First-principles data

1. Mg3VO4 (P2/c): r2SCAN+U enthalpy of formation -2.81 eV per atom
2. Al2O(TeO3)2 (P-3m1): r²SCAN enthalpy of formation -1.96 eV per atom
3. B1 calcium polonide: r2SCAN+rVV10 enthalpy of formation -1.63 eV per atom
4. BiAsO2S (P2_1/c): r2SCAN+D4 enthalpy of formation -0.99 eV per atom